First-principles data

CaNi12B6 [R-3m], r2SCAN lattice parameters and atomic positions by PBEsol + Boltzmann transport with a constant mean free path (remark: the same calculation in r2SCAN missed its lab check) -> ordinary R_H at 295 K (H ∥ a, low-field limit, negative if electron-like) -0.956 ×10⁻¹⁰ m³/C, low-field ordinary Hall coefficient R_H at 295 K for B ∥ c 0.398 ×10⁻¹⁰ m³/C, 295 K ordinary Hall coeff. (low field, avg. over directions, − for electrons, + for holes) -0.505 ×10⁻¹⁰ m³/C
Li [Fm-3m], r2SCAN structure by r²SCAN + Boltzmann transport with a constant relaxation time (remark: this method missed its lab check on Hall coefficients for a constant mean free path) -> low-field Hall coefficient R_0 at T = 295 K -1.23 ×10⁻¹⁰ m³/C